Calculations on a surface O atom (bonded to 2 Zr, and to In of the adsorbate; level with the adsorbate-free surface's top heavy atom) beside intact adsorbed InMe3 on clean (-111)-oriented monoclinic ZrO₂ surface (θ = 0.75 nm⁻²) with r²SCAN+rVV10 yield a shortest O–Zr bond length of 2.02 Å, a d_max(O–Zr) of 2.07 Å and an oxygen–indium bond distance to the adsorbate of 2.18 Å.